In3 Sc1 Zr2(100) [Cmmm] (thickness t = 6.6 Å) was studied in GGA-PBEsol, where its surface energy equals 1.3 J/m².
Au1 Sb1 Sn3(010) [P2<sub>1</sub>/c] (thickness t = 4.5 Å) was studied in PET-OMat-S (machine-learned potential), where its surface energy equals 0.3 J/m².
Ag1 Ge1 Ni1 Sr1(100) [P4/nmm] (thickness t = 4.0 Å) was studied in PET-OMat-S (machine-learned potential), where its surface energy equals 0.7 J/m².
Au4 Ni1 Sn10(10-11) [R-3m] (thickness t = 7.9 Å) was studied in SOGGA (remark: doubtful: it includes the strain energy of another functional's geometry), where its surface energy equals 0.7 J/m².
Within PET-OMAD-S (machine-learned potential), Ca1 La2 Te3(10-10) [P-3m1] (thickness t = 7.8 Å) is found to have a surface energy of 0.8 J/m².
Ag1 Au1(001) [Imma] (thickness t = 14.2 Å) was studied in GGA-PBEsol, where its surface energy equals 1.2 J/m².
wurtzite-stannite Cu<sub>2</sub>CdGeSe<sub>4</sub>(110) (thickness t = 10.4 Å) was studied in GGA-PBEsol, where its surface energy equals 0.3 J/m².
Within HSE, Ba1 Pt2 Y1(110) [P4/mmm] (thickness t = 10.1 Å) (remark: doubtful: it includes the strain energy of another functional's geometry) is found to have a surface energy of 0.7 J/m².
Within HSE, Ga2 Sr5(001) [C2/c] (thickness t = 4.0 Å) (remark: doubtful: it includes the strain energy of another functional's geometry) is found to have a surface energy of 0.5 J/m².
The (010) surface of Ta2Co3Cu3 [Cm] (9.0 Å film) was studied in r²SCAN (remark: doubtful: it includes the strain energy of another functional's geometry), where its surface energy equals 2.7 J/m².
C1 Ti1 V2(010) [Cmcm] (thickness t = 13.0 Å) was studied in GGA-PBEsol, where its surface energy equals 2.7 J/m².
Within r²SCAN, Ni1 Pt1 Sc1 Sn1(110) [F-43m] (thickness t = 4.5 Å) is found to have a surface energy of 1.2 J/m².
Within MACE-MPA-0 (machine-learned potential), Ba1 La2 O2(101) [I4/mmm] (thickness t = 8.1 Å) is found to have a surface energy of 0.4 J/m².
Within TM, Bi2 Mg1 Sr2(100) [Cmc2<sub>1</sub>] (thickness t = 9.7 Å) (remark: doubtful: it includes the strain energy of another functional's geometry) is found to have a surface energy of 0.8 J/m².
Within SevenNet-0 (machine-learned potential), the (110) surface of LaTeO4F [C2/m] (11.8 Å film) is found to have a surface energy of 0.4 J/m².
The (100) surface of Rh4Zn3Sb [I4/mmm] (8.6 Å film) was studied in r²SCAN, where its surface energy equals 1.6 J/m².
As2 O6 Ra1(10-11) [P-31m] (thickness t = 13.9 Å) was studied in HSE, where its surface energy equals 0.5 J/m².
Within rev-vdW-DF2, Ge6 Ta2 W1(001) [C222] (thickness t = 6.7 Å) (remark: doubtful: it includes the strain energy of another functional's geometry) is found to have a surface energy of 1.8 J/m².
Within GGA-PBEsol, the (001) surface of MoNiP [Pnma] (10.4 Å film) is found to have a surface energy of 2.3 J/m².
Within HSE, Ba1 O6 Sc2 Sr2(101) [I4/mmm] (thickness t = 4.0 Å) is found to have a surface energy of 0.7 J/m².
Mo1 Nb1 W4(010) [Amm2] (thickness t = 9.5 Å) was studied in r²SCAN (remark: doubtful: the cells may differ in a second way, such as a distortion that only some of them made, so their differences needn't come from the stated change), where its surface energy equals 3.9 J/m².
B2 V2 Zr1(100) [I4/mmm] (thickness t = 10.2 Å) was studied in PET-OMat-S (machine-learned potential), where its surface energy equals 2.9 J/m².
H1 Rb1 S1(010) [P2<sub>1</sub>/m] (thickness t = 10.1 Å) was studied in HSE12s (remark: doubtful: it includes the strain energy of another functional's geometry), where its surface energy equals 0.2 J/m².
The (001) surface of Mn2Fe5 [P-1] (12.3 Å film) was studied in HSE (remark: doubtful: it includes the strain energy of another functional's geometry), where its surface energy equals 1.6 J/m².
Within rMS-RPBEl, Ag2 O4 Se1(001) [Fddd] (thickness t = 15.7 Å) (remark: doubtful: it includes the strain energy of another functional's geometry) is found to have a surface energy of 0.2 J/m².
Within r2SCAN+SOC, Al8 In1(001) [I4/mmm] (thickness t = 6.0 Å) is found to have a surface energy of 0.9 J/m².
Within GGA-PBEsol, Ca1 Hf1 O3(11-20) [R-3] (thickness t = 8.3 Å) is found to have a surface energy of 1.3 J/m².
Within PET-OMAD-S (machine-learned potential), the (101) surface of Ta5WRu4 [P4/mmm] (9.4 Å film) is found to have a surface energy of 3.1 J/m².
Within r²SCAN, Mg1 O5 Ti1 Zr1(100) [C2/m] (thickness t = 10.0 Å) is found to have a surface energy of 1.5 J/m².
Ag2 Cd1 Ge1 Se1 Te3(010) [Cm] (thickness t = 13.3 Å) was studied in GGA-PBEsol, where its surface energy equals 0.4 J/m².
Within r2SCAN+SOC, the (100) surface of La5AuSn2 [Pbam] (12.1 Å film) (remark: doubtful: it includes the strain energy of another functional's geometry) is found to have a surface energy of 0.8 J/m².
Cd2 In1 Na1 S4(100) [I-42m] (thickness t = 9.0 Å) was studied in r²SCAN, where its surface energy equals 0.6 J/m².